At the r2SCAN level, Na7Cr4O8 (space group P-3m1) shows a ρλ product of 45.2 10⁻¹⁶ Ω m², a product of bulk resistivity and mean free path along the most favourable axis of 30.2 10⁻¹⁶ Ω m² and a current spin polarization P (majority minus minority) of 0.00 %.
At the PBEsol level, TiPd3 (space group I4/mmm) shows a ρλ product of 14.9 10⁻¹⁶ Ω m², a product of bulk resistivity and mean free path along the most favourable axis of 13.8 10⁻¹⁶ Ω m², a ρλ figure of merit along the least favorable axis of 15.5 10⁻¹⁶ Ω m² and a current spin polarization P (majority minus minority) of 0.00 %.
At the r2SCAN level, TaVN (space group P4/nmm) shows a ρλ product of 11.2 10⁻¹⁶ Ω m², a product of bulk resistivity and mean free path along the most favourable axis of 8.2 10⁻¹⁶ Ω m², a ρλ figure of merit along the least favorable axis of 39.1 10⁻¹⁶ Ω m² and a current spin polarization P (majority minus minority) of 0.00 %.
At the r²SCAN+rVV10 level, Li17Mg5Pd7Ge7Te4 (space group R3m) shows a ρλ product of 25.6 10⁻¹⁶ Ω m², a product of bulk resistivity and mean free path along the most favourable axis of 17.1 10⁻¹⁶ Ω m² and a current spin polarization P (majority minus minority) of 0.00 %.
At the r2SCAN level, MnFeNi6 (space group Fm-3m) shows a ρλ product of 9.8 10⁻¹⁶ Ω m², a product of bulk resistivity and mean free path along the most favourable axis of 9.8 10⁻¹⁶ Ω m², a ρλ figure of merit along the least favorable axis of 9.8 10⁻¹⁶ Ω m² and a current spin polarization P (majority minus minority) of 65 %.
According to PBEsol, Hf2ReB2 (space group P4/mbm) has a ρλ product of 19.3 10⁻¹⁶ Ω m², a product of bulk resistivity and mean free path along the most favourable axis of 10.6 10⁻¹⁶ Ω m², a ρλ figure of merit along the least favorable axis of 32.7 10⁻¹⁶ Ω m² and a current spin polarization P (majority minus minority) of 0.00 %.
At the r2SCAN level, CoAl3 (space group P63/mmc) shows a ρλ product of 24.5 10⁻¹⁶ Ω m², a product of bulk resistivity and mean free path along the most favourable axis of 24.5 10⁻¹⁶ Ω m², a ρλ figure of merit along the least favorable axis of 24.6 10⁻¹⁶ Ω m² and a current spin polarization P (majority minus minority) of 0.00 %.
According to r2SCAN, Sc7Ti4N12 (space group P-1) has a ρλ product of 40.3 10⁻¹⁶ Ω m², a product of bulk resistivity and mean free path along the most favourable axis of 29.2 10⁻¹⁶ Ω m², a ρλ figure of merit along the least favorable axis of 63.5 10⁻¹⁶ Ω m² and a current spin polarization P (majority minus minority) of 0.00 %.